DFT results

PdBaF5 in C2/c, #15
functional: r2SCAN
E_f: -2.69 eV atom⁻¹

Ir4Pd4Ge in I4/mmm
functional: r2SCAN
E_f: 0.10 eV atom⁻¹

Bi8Ba7O24 in R32, #155
functional: r2SCAN+rVV10
E_f: -1.95 eV atom⁻¹

Mg4Se3S in R3m, #160
functional: r2SCAN+rVV10
E_f: -1.49 eV atom⁻¹

Nb3SrO8 in Amm2, #38
functional: r2SCAN
E_f: -2.98 eV atom⁻¹

SrKSi2O6 in Fm-3m, #225
functional: r2SCAN
E_f: -2.47 eV atom⁻¹

Cd2LaCsTe2S2 in R-3m, #166
functional: r2SCAN+rVV10
E_f: -1.33 eV atom⁻¹

V4Ti2C5 in R-3m, #166
functional: r2SCAN
E_f: -0.70 eV atom⁻¹